{"formula": "rutile O2Ti", "case": "neutral interstitial fluorine atom, simulation box of 24 atoms", "xc": "PBEsol", "net spin moment of the cell [μB]": 1, "largest spin moment on one atom [μB]": 0.393}
{"formula": "HfZrGeTiO8", "sg": "I-4", "case": "neutral Ge vacancy, 60-atom cell", "xc": "PBEsol", "net spin moment of the cell [μB]": 4, "largest spin moment on one atom [μB]": 0.607}
{"formula": "BrCdS2Sb", "sg": "C2/m, No. 12", "case": "neutral antimony-site vacancy, simulation box of 30 atoms", "xc": "LDA", "remark": "doubtful: the moment doesn't fit the electron count, so bands are partly filled on this k-mesh", "net spin moment of the cell [μB]": 0.646, "largest spin moment on one atom [μB]": 0.064}
{"formula": "TaNbO5", "sg": "P21/m", "case": "P substituting for O (next to 1 Nb and 1 Ta), 1 in 20", "xc": "r2SCAN", "net spin moment of the cell [μB]": 1, "largest spin moment on one atom [μB]": 0.429}